Calculations on Ir substituting for Ga in V2GaC (P63/mmc) (25% Ir) with DFT (r2SCAN) yield a DOS near EF (about ±0.4 eV) of 0.533 states/eV per atom.
With SCAN+rVV10, we obtain for Pd substituting for Co in Ti3Co (Cmcm) (1 in 6) a DOS near EF (about ±0.4 eV) of 1.209 states/eV per atom.
Calculations on NbV5Fe2 (I4/mmm) with DFT (r2SCAN) yield a DOS near EF (about ±0.4 eV) of 0.718 states/eV per atom.
Calculations on VNi2Zn (Cmmm, orthorhombic) with AM05 yield a DOS near EF (about ±0.4 eV) of 0.725 states/eV per atom.
Calculations on Ru substituting for Pt in A15 Nb3Pt (Pm-3n) (12.5% Ru) with DFT (r2SCAN) yield a DOS near EF (about ±0.4 eV) of 0.978 states/eV per atom.
Calculations on Ir_Co in Heusler FeCo2Ge (Fm-3m, cubic) (1/16 substitution) with SOGGA yield a DOS near EF (about ±0.4 eV) of 1.107 states/eV per atom, a near-EF spin polarization of -67.03 %, a total spin moment per cell of 42.26 μ_B and a maximum local spin moment of 2.753 μ_B.
Calculations on Nb_La in LaCuO3 (R-3c, rhombohedral) (1/8 substitution) with hybrid DFT (HSE06) yield a DOS near EF (about ±0.4 eV) of 0.195 states/eV per atom.
With r²SCAN+SOC, we obtain for Mg4GaSn3 (P4/mmm, tetragonal) (remark: doubtful) a DOS near EF (about ±0.4 eV) of 0.414 states/eV per atom.